First-principles data

## rhombohedral Ca3MgZrO6 in #167
r2SCAN meta-GGA results
D_calc: 3.83 g/cm^3
decomposition energy ΔE_d (compound minus competing phases): 164 meV/atom
atomisation energy per atom: 5.98 eV/atom

## rhombohedral PuBO3 in #167
r2SCAN meta-GGA results
D_calc: 7.60 g/cm^3
atomisation energy per atom: 6.69 eV/atom

## tetragonal MgTaNbO6 in #113
r2SCAN meta-GGA results
D_calc: 6.38 g/cm^3
decomposition energy ΔE_d (compound minus competing phases): 22 meV/atom
atomisation energy per atom: 6.73 eV/atom

## trigonal ThTe2 in #164
r2SCAN+U+rVV10 results
D_calc: 6.74 g/cm^3
decomposition energy ΔE_d (compound minus competing phases): 79 meV/atom

## tetragonal Ta19O20 in #141
r2SCAN meta-GGA results
D_calc: 12.91 g/cm^3
decomposition energy ΔE_d (compound minus competing phases): 24 meV/atom
atomisation energy per atom: 7.55 eV/atom
density of states at the Fermi energy: 0.26 per eV per atom

## tetragonal Co6NbTe4 in #123
r2SCAN meta-GGA results
D_calc: 7.33 g/cm^3
decomposition energy ΔE_d (compound minus competing phases): 327 meV/atom
atomisation energy per atom: 3.87 eV/atom
density of states at the Fermi energy: 0.51 per eV per atom

## hexagonal Li2Zr3N4 in #186
r2SCAN meta-GGA results
D_calc: 5.72 g/cm^3
decomposition energy ΔE_d (compound minus competing phases): 46 meV/atom
atomisation energy per atom: 5.93 eV/atom
density of states at the Fermi energy: 0.24 per eV per atom

## rhombohedral Cr4HO6 in #146
r2SCAN+U results
D_calc: 5.16 g/cm^3